{"formula": "RuNi", "sg": "P4/mmm, No. 123", "case": "cell parameters taken from RuIr", "xc": "DFT (PBE)", "density of states N(E) averaged over approximately EF ± 0.2 eV [states/eV per atom]": 1.761, "avg. Fermi velocity vF [10⁵ m/s]": 2.980, "largest local magnetic moment (spin contribution) [Bohr magnetons]": 0.000}